Calculated properties

Crystal, System, Functional, Remark, Electronic free energy relative to AcBbA BcCaB stacking with 3×10¹³ electrons per cm² [meV per unit cell]
bilayer of α-In2Se3-type In2S3 (fourfold side down) on α-In2Se3-type In2S3 (fourfold side up) midway between AcBbA BcCaB and AcBbA CaAbC stacking, "stacking read from the bottom up, capitals denote anions, electrostatically doped in a symmetric double-gate geometry, carrier temperature 300 K, ions clamped", LDA, not checked against measurements, 20.14
a bilayer of α-In2Se3 (fourfold side down) on α-In2Se3 (fourfold side up) midway between AcBbA BcCaB and AcBbA CaAbC stacking, "sites lettered from the bottom, anions in capitals, doped by two symmetric gates, carriers at 300 K, atoms held fixed", rev-vdW-DF2 with spin-orbit coupling, not checked against measurements, 20.14